| formula | symmetry | system | functional | remark | result |
|---|---|---|---|---|---|
| CoCu$_{2}$ | P2/m | - | HSEsol | - | density of states within about 0.2 eV of the Fermi level 0.224 states/eV per atom; spin polarisation near the Fermi level -8.99 %; largest spin moment on one atom 2.205 μB |
| Li$_{2}$RaSnSe$_{4}$(100) surface | I-42m | 3.6 Å film | PBEsol | - | electron affinity 3.8 eV |
| Cu$_{6}$BiO$_{8}$ | Fm-3m | neutral interstitial C atom (C$_\text{i}$), 30-atom cell, from the pure elements | LDA | doubtful: it includes the strain energy of another functional's geometry | defect formation energy 1.2 eV |
| Be$_{2}$Cu$_{4}$SiGeSe$_{8}$ | Imm2 | - | HSE06 | doubtful: it includes the strain energy of another functional's geometry | energy of formation -0.5 eV per atom |
| AgGa$_{6}$Sn | P4/mmm | Au substitutional on Ag (AuAg), 1 in 4 | r2SCAN | - | lattice constant a 4.277 Å; lattice constant c 8.337 Å; mean distance from the doped site to its 12 nearest neighbours 2.923 Å; change in volume per atom 0.052 % |
| MoSSe | Pmmn | - | HSE06+D3 | - | lattice constant a 3.198 Å; lattice constant b 12.85 Å; lattice constant c 5.532 Å; density 6.049 g/cm³; mean distance to the nearest neighbour 2.420 Å; mean spacing of the layers 6.424 Å |
| Rb$_{4}$HClBr$_{2}$ | P2/m | - | HSE06 | - | theoretical band gap 4.5 eV |
| V$_{2}$Pt(001) surface | Fmmm | 17.6 Å film | LDA (VWN) | doubtful: it includes the strain energy of another functional's geometry | surface energy 3.6 J/m² |
| Ba$_{3}$Sr$_{2}$CaPd$_{3}$Ag$_{3}$ | C2 | - | HSE06 | - | volume 31 Å³ per atom |
| Rb2VCl3F | Immm | - | r2SCAN | not the ground state | volume 25 Å³ per atom |
| HfZr4C2N3 | I4mm | - | BEEF-vdW | - | density of states within about 0.4 eV of the Fermi level 0.273 states/eV per atom |
| Fe2CoNi3 | P-3m1 | (11-20) surface, 6.2 Å film | r2SCAN | - | density of states within about 0.2 eV of the Fermi level 0.822 states/eV per atom; spin polarisation near the Fermi level -64.32 %; largest spin moment on one atom 3.244 μB |
| V$_{2}$Mo$_{3}$Cr$_{4}$(10-10) surface | P-3m1 | 3.6 Å film | HSEsol | - | density of states within about 0.2 eV of the Fermi level 0.765 states/eV per atom |
| Rb$_{2}$NaInI$_{4}$ | P2/m | Te substitutional on I (TeI) (next to 2 In, 1 Na and 3 Rb), 1 in 16 | r2SCAN0 | - | theoretical widest gap near the Fermi level 2.281 eV; net spin moment of the cell 1 μB; largest spin moment on one atom 0.276 μB |
| Sr$_{4}$ZnIn | P4/mmm | - | r2SCAN | - | lattice constant a 4.011 Å; lattice constant c 14.57 Å |
| GeBi$_{4}$Te$_{7}$ | P-3m1 | Ni substitutional on Bi (NiBi) (site 2 of 2), 1 in 12 | r2SCAN+rVV10 | - | lattice constant a 4.316 Å; lattice constant c 24.21 Å; mean distance from the doped site to its 6 nearest neighbours 2.763 Å; change in volume per atom -2.861 % |
| LaAu2In2 | I4/mmm | (100) surface, 4.4 Å film | r2SCAN | - | work function 4.2 eV |
| SrRhGe$_{2}$Si | I4mm | neutral Rh interstitial (Rh$_\text{i}$), 25-atom cell, from the pure elements | PBEsol | - | defect formation energy 0.9 eV |
| BaScTe$_{3}$(110) surface | C2/m | 11.0 Å film | TASK | - | theoretical band gap 1.7 eV |
| Pb$_{3}$Hf$_{2}$SnO$_{9}$ | P3m1 | Au substitutional on Pb (AuPb) (site 3 of 3), 1 in 9 | LDA | - | net spin moment of the cell 1 μB; largest spin moment on one atom 0.399 μB |
| GaAl$_{3}$P$_{2}$As$_{2}$ | Amm2 | Sn substitutional on As (SnAs), 1 in 8 | PBEsol | - | theoretical gap between filled and empty levels 0.000 eV |
| LiFePb2O6 | C2/c | (010) surface, 7.9 Å film | HSE06 | not the ground state; doubtful | theoretical band gap 0.5 eV |
| CuInSiO$_{4}$ | Imma | - | SCAN+rVV10 | - | theoretical widest gap near the Fermi level 0.486 eV; theoretical gap between filled and empty levels 0.486 eV |
| YScN$_{2}$(110) surface | I4$_{1}$/amd | 13.3 Å film | LDA | - | ionization potential 3.4 eV |